Computed values

Ba3Sr(C2O4)4 (space group P1) by r2SCAN with spin–orbit coupling => spin splitting of the valence band 3 meV, SOC-induced conduction-band spin splitting 0.00 meV